compound, space group, case, functional, volume [Å³/atom]
Ca3In, Fm-3m, -2% biaxial strain in the (001) plane, DFT (r2SCAN), 32.2
Ho3Sm5Fe2Au2, F-43m, -, DFT-PBE, 24.8